DFT results

* SiO2 on Si(001) (model 2), Si atom (bonded to 2 O at 1.59 to 1.61 Å, 1 Cl at 2.10 Å and 1 Si at 2.38 Å; bonded to the added Cl; 0.6 Å into the Si from the interface) at a regular Si-Si bond with added H and Cl (charge 0; 1.0 Å into the Si from the interface) in a stack: PBEsol ΔSCF on HSE06 geometries (remark: atoms' shifts narrowly missed their lab check; one small model of the interface; the frozen core made Si's shifts 12% too large in test molecules) core-level Si 2p binding-energy shift (relative to the same atom without the defect) 0.90 eV, initial-state part of the Si 2p shift (relative to the same atom without the defect) 0.62 eV, final-state (screening) part of the Si 2p shift (relative to the same atom without the defect) 0.28 eV
* SiO2/4H-SiC stack with (0001) and (000-1) interfaces, Si atom (bonded to 4 C at 1.84 to 1.92 Å; bonded to the added C; 3.2 Å into the 4H-SiC from the interface at the Si face (0001) of 4H-SiC) at interstitial C (charge +1; spin moment 1 μB; 4.3 Å into the 4H-SiC from the interface at the Si face (0001) of 4H-SiC) in a stack: r2SCAN ΔSCF on HSE06 geometries (remark: atoms' shifts narrowly missed their lab check; one small model of the interface; the mean of any spin-split line; the frozen core made Si's shifts 12% too large in test molecules) core-level Si 2p binding-energy shift (relative to the mean line inside the 4H-SiC without the defect) 0.92 eV
* silicon, nearest-neighbor As_Si–Pt_Si pair, charge +1, atom: Si with 3 Si at 2.34 to 2.36 Å and 1 As at 2.40 Å, 2.4 Å from the defect: PBEsol ΔSCF on r2SCAN geometries (remark: such values missed their lab check; one k-point can split like atoms by about 0.3 eV; the frozen core may make Si's shifts 10 to 20% too large) core-level Si 2p binding-energy shift (relative to the perfect crystal) 0.55 eV